the gas-phase reaction SiH2(PMe3) → SiH2 + PMe3 / PBE0-D3(BJ) / d_reactant(Si-P), leaving ligand: 2.269 Å / total Mayer-Wiberg bond order to the leaving ligand: 0.91 / reciprocal of the compliance constant of the bond that breaks: 151 N/m / sum of Bader atomic charges over the leaving ligand in the reactant: 0.02 e / D_e (frozen fragment geometries): 207 kJ mol⁻¹